Computed values

Q: What does r²SCAN give for Al interstitial in a-GeSe (charge q = +1, average of all cells) (remark: not checked against measurements; a learned potential made the glass; a lower path may be missing)?
A: The barrier to migrate 10 Å from its lowest site is 1.88 eV.

Q: What does HSE06 on r²SCAN geometries give for Ni interstitial in a-La2Hf2O7 (charge q = +1, average of all cells) (remark: not checked against measurements; a learned potential made the glass)?
A: The barrier to migrate 10 Å from its lowest site is 1.29 eV.

Task: estimate the r²SCAN+rVV10 on r²SCAN geometries result for Co interstitial in a-Zr2Al2O7 (charge q = +2, average of all cells) (remark: not checked against measurements; a learned potential made the glass).
Answer: barrier to migrate 10 Å from its lowest site 2.59 eV

Task: estimate the r²SCAN result for Rh interstitial in a-As2Se3 (charge q = +1, average of all cells) (remark: this method missed its lab check; a learned potential made the glass; the guest binds to a flaw of the glass in some cells; a lower path may be missing).
Answer: barrier to migrate 10 Å from its lowest site 1.71 eV

Task: estimate the HSE06 on r²SCAN geometries result for an Ir atom inserted into amorphous SiBCN containing 8% H (charge q = 0, average of all cells) (remark: not checked against measurements; the glass is a bond-switching model; the guest binds to a flaw of the glass in some cells; charge or spin leaves the guest in some cells; may be too low, as a lower state was found; a lower path may be missing).
Answer: barrier to migrate 10 Å from its lowest site 5.08 eV

Q: What does HSE06 on r²SCAN geometries give for Rh interstitial in a-HfAl2O5 (charge q = +1, average of all cells) (remark: not checked against measurements; a learned potential made the glass; may be too low, as a lower state was found; a lower path may be missing)?
A: The barrier to migrate 10 Å from its lowest site is 2.65 eV.

Task: estimate the PBEsol on r²SCAN geometries result for an extra W atom in amorphous Zr2Al2O7 (charge +5, mean over cells) (remark: not checked against measurements; a learned potential made the glass; a saddle is unconfirmed; a lower path may be missing).
Answer: barrier to migrate 10 Å from its lowest site 7.43 eV

Q: What does PBEsol on r²SCAN geometries give for an extra Ir atom in amorphous ZrO2 (charge 0, mean over cells) (remark: not checked against measurements; a learned potential made the glass; a lower path may be missing)?
A: The barrier to migrate 10 Å from its lowest site is 2.34 eV.

Q: What does PBEsol on r²SCAN geometries give for Rh interstitial in a-Al3O3N (charge q = +1, average of all cells) (remark: not checked against measurements; a learned potential made the glass)?
A: The barrier to migrate 10 Å from its lowest site is 2.58 eV.

Q: What does r²SCAN give for Mo interstitial in a-Ge2As3Se5 (charge q = +1, average of all cells) (remark: not checked against measurements; a learned potential made the glass; the guest binds to a flaw of the glass in some cells)?
A: The barrier to migrate 10 Å from its lowest site is 2.01 eV.

Task: estimate the r²SCAN+rVV10 on r²SCAN geometries result for a surplus Co atom in BPSG with three B and two P atoms per 14 Si atoms (charge q = +1, average of all cells) (remark: not checked against measurements; the glass is a bond-switching model).
Answer: barrier to migrate 10 Å from its lowest site 1.70 eV

Task: estimate the HSE06 on r²SCAN geometries result for one excess Ga atom in amorphous Si-rich silicon nitride (SiN) hydrogenated to 13 at.% H (charge q = +1, average of all cells) (remark: not checked against measurements; the glass is a bond-switching model).
Answer: barrier to migrate 10 Å from its lowest site 1.88 eV